alpha-quartz SiO2 (P3221), interstitial Cu, charge +2, spin 1/2, about C1 symmetry, nucleus: O with 2 Si at 1.68 to 1.69 Å and 1 Cu at 1.89 Å, 1.89 Å from the atom with the most spin, mean of 2 alike by DD-PBE0 on HSE06 geometries -> Fermi contact hyperfine coupling a_iso of ¹⁷O -29.1 MHz, ¹⁷O dipolar hyperfine coupling T (A∥ = a_iso + 2T) -8.26 MHz, e²qQ/h for ¹⁷O 5.26 MHz, N↑ − N↓ in the atom's Voronoi cell 0.039 electrons
hafnium oxide (HfO2) (Pca21, orthorhombic), V_O–V_O, charge +1, spin 1/2, on the O site with 3 Hf at a mean 2.10 Å and the O site with 4 Hf at a mean 2.18 Å, about C1 symmetry, nucleus: O with 3 Hf at 2.05 to 2.13 Å, 3.22 Å from the atom with the most spin by HSE06 (remark: the electron may be partly the host's own) -> Fermi contact hyperfine coupling a_iso of ¹⁷O -7.29 MHz, ¹⁷O dipolar hyperfine coupling T (A∥ = a_iso + 2T) -3.73 MHz, e²qQ/h for ¹⁷O 1.25 MHz, nuclear quadrupole coupling asymmetry η 0.67, N↑ − N↓ in the atom's Voronoi cell 0.044 electrons, PAW-sphere s spin population of the atom 0.001 electrons